initially bare Ag(111), after adsorbing 10.4 F per nm², 0.86 nm² cell by r²SCAN+rVV10 (remark: a rebuilt layer, which a real surface needn't reach; this method missed its lab check on level shifts) → Φ 6.29 eV, change in surface work function compared with the surface before modification 1.79 eV
N(CH$_{3}$)$_{2}$(ads) on RuAl(110), mixed Al–Ru termination, in-plane cell area 1.01 nm² by rev-vdW-DF2 → φ (coverage 3.9 nm⁻²) 3.35 eV, adsorbate Bader charge, averaged over the adlayer, at 3.9 adsorbates/nm² -0.67 e, φ (coverage 4.9 nm⁻²) 3.26 eV, adsorbate Bader charge, averaged over the adlayer, at 4.9 adsorbates/nm² -0.37 e, φ (coverage 5.9 nm⁻²) 3.17 eV, adsorbate Bader charge, averaged over the adlayer, at 5.9 adsorbates/nm² -0.55 e